Simulation summary

With r²SCAN, we obtain for MgPd6BBi (space group P42/mmc, #131) a ΔH_f of -0.41 eV per atom.
With r²SCAN, we obtain for MgNaP (space group Pnma, #62) an electron density-of-states effective mass of 0.24 m0, a m*_e along the lightest axis of 0.24 m0, an electron effective mass in the heaviest direction of 0.25 m0, an energy separation to the next conduction band at the CBM of 0.40 eV, a valence-band DOS effective mass of 2.24 m0 and a minimum eigenvalue of the hole effective-mass tensor of 0.78 m0.
Calculations on Sc2NaRbO4 (space group P2/m, #10) with r2SCAN+rVV10 yield a lowest optical phonon frequency of 57 cm^-1, a highest zone-centre phonon wavenumber with the longitudinal-optical (LO) correction of 627 cm^-1 and a partial-Hessian vibrational wavenumber of Na (other atoms frozen) of 141 cm^-1.
Calculations on Na2CsAsS4 (space group I-42m, #121) with GW (G₀W₀@r2SCAN) yield a calculated VBM–CBM gap of 4.35 eV.
With DD-r2SCANH with spin-orbit coupling, we obtain for Ag3Cs3As2 (space group R-3m, #166) a lowest direct band-to-band transition energy minus band gap in DD-r2SCANH of 0.17 eV.
Calculations on Ta3B2 (space group P4/mbm, #127) with r²SCAN yield a net magnetization of 0.00 Bohr magnetons per atom.
With r²SCAN, we obtain for Be2NiTi (space group P4/mmm, #123) a net magnetization of 0.24 Bohr magnetons per atom.
Calculations on half-Heusler MgAuSn (space group F-43m) with PBEsol yield a ΔH_f of -0.47 eV per atom.
Calculations on Rh2Li2Se3S (space group P3m1, #156) (temperature: 300, bands: hse06, carriers: holes, doping: 19) with r2SCAN's bands fitted to HSE06's (with spin-orbit coupling) yield a HSE06+SOC band gap of the bands used of 1.44 eV.
Calculations on zinc thioaluminate (space group I-42m, #121) with r2SCAN, quasi-harmonic to first order yield a mean linear thermal expansion coefficient at 300 K from r2SCAN of 6.6 10⁻⁶/K, a linear thermal expansivity α averaged from 300 K to 1000 K using the r2SCAN meta-GGA of 7.6 10⁻⁶/K and a r2SCAN Grüneisen parameter γ at 300 K of 0.61.
With PBEsol, Reuss's bound at 300 K, we obtain for Mg3Er (space group Fm-3m, #225) a B_R (300 K, PBEsol) of 40.2 GPa.
With r²SCAN, we obtain for CaTc2Si2 (space group I4/mmm) a max. atomic moment of 0.70 μ_B, a spontaneous magnetization of 0.00 T, an absolute value of the spin polarization at E_F of 0.0 % and an energetic preference for ferromagnetism over the lowest-lying alternative ordering of -6.4 meV per magnetic atom.
With r2SCAN+rVV10, we obtain for 1T-niobium diselenide a net magnetization of 0.00 Bohr magnetons per atom.
Calculations on ZnSb2Po2I4 (space group P3m1) with HSE06+D3 yield a calculated smallest direct gap of 0.84 eV and a mass per unit volume of 6.53 g/cm^3.
With r2SCAN+rVV10, we obtain for chromium selenide bromide (space group Amm2, #38) an average volume per atom of 23.1 Å³/atom.
Calculations on Bi3Pt2 (space group P63/mmc, #194) with r2SCAN+rVV10 yield a mass per unit volume of 13.72 g/cm^3, an energy relative to competing phases of 73 meV per atom, an atomization energy per atom of 4.18 eV per atom and a density of states at the Fermi energy of 0.45 per eV per atom.
Calculations on Pb2Hg2BaK (space group P-6m2, #187) with PBE yield an average volume per atom of 33.7 Å³/atom.
With r²SCAN, we obtain for Na5AsS4F2 (space group Amm2, #38) a mass per unit volume of 2.42 g/cm^3, an energy relative to competing phases of 38 meV per atom and an atomization energy per atom of 3.38 eV per atom.
With PBE, we obtain for PtNi2Si (space group I4/mcm, #140) a net magnetization of 0.00 Bohr magnetons per atom.
Calculations on YHTe (space group P-6m2, #187) (temperature: 300, bands: hse06, carriers: holes, doping: 19) with AMSET (r2SCAN's bands fitted to HSE06's, with spin-orbit coupling) yield a hole mobility at 300 K (AMSET) of 379 cm²/Vs, an AMSET-calculated p-type mobility at 300 K along the axis with the second-highest mobility of 525 cm²/Vs, a ratio of POP to total scattering rate for holes in the pristine crystal at T = 300 K of 99 %, a polar optical phonon scattering rate of holes in the pure crystal at 300 K of 20.3 per ps, an AMSET carrier mobility at a p-type doping level of 10¹⁹ cm⁻³ and T = 300 K of 273 cm²/Vs and an electrical conductivity σ computed with AMSET for 10¹⁹ cm⁻³ hole doping at 300 K of 438 S/cm.
Calculations on scandium carbodiimide (space group P63/mcm, #193) with r²SCAN yield an ion-clamped dielectric constant (r²SCAN) of 4.19.
With r²SCAN, we obtain for praseodymium borate (space group Pnma, #62) (temperature: 300) a lattice thermal conductivity along the most conductive direction at 300 K (BTE, r2SCAN) of 4.50 W/(m K), an average lattice thermal conductivity κ_L at 300 K without isotope scattering (Boltzmann transport equation, r2SCAN) of 4.72 W/(m K), a proportion of heat-carrying phonon scattering due to four-phonon interactions in an r2SCAN BTE calculation at 300 K of 6 % and a κ-weighted median phonon MFP (r2SCAN, BTE, 300 K) of 21.1 nm.
With HSE06, we obtain for VKBr6 (space group C2/c, #15) a calculated VBM–CBM gap of 1.01 eV.
With r²SCAN, we obtain for Be2HfF8 (space group I-4) a calculated smallest direct gap of 7.40 eV.
Calculations on TiBaOF4 (space group Pca21, #29) with r²SCAN yield a mass per unit volume of 4.34 g/cm^3, an energy relative to competing phases of 53 meV per atom and an atomization energy per atom of 5.73 eV per atom.
With r²SCAN, we obtain for CuTb3GeO7 (space group P63, #173) a hydrostatic charge constant (d_h) of 26.4 pC/N, a minimum principal converse piezoelectric coefficient d with the field along the polar axis of -26.6 pC/N, a largest shear piezoelectric strain constant of 82.0 pC/N and a max. thickness-shear k² of 30.7 %.
With PBEsol, from the optical spectrum, we obtain for Ga7SrP (space group I4mm, #107) (wavelength: 532, thickness: 10) a Drude plasma energy ħω_p of 4.80 eV.
With r2SCAN+rVV10, we obtain for In2Ag2SiSe6 (space group Cc, #9) an average volume per atom of 25.6 Å³/atom.
Calculations on Rh3ScB2 (space group R-3m, #166) with r²SCAN yield a mass per unit volume of 8.47 g/cm^3, an energy relative to competing phases of 20 meV per atom, an atomization energy per atom of 6.17 eV per atom and a density of states at the Fermi energy of 0.48 per eV per atom.
Calculations on Zn4KP3 (space group R-3m, #166) with r²SCAN yield a ΔH_f of -0.41 eV per atom.
Calculations on rubidium hexafluorobromate (space group R-3m, #166) with r²SCAN yield a calculated Kane parameter E_p for the transition across the lowest direct bandgap of 1.02 eV.
Calculations on BeB2Se4 (space group P42/m, #84) with r²SCAN yield a calculated VBM–CBM gap of 2.53 eV.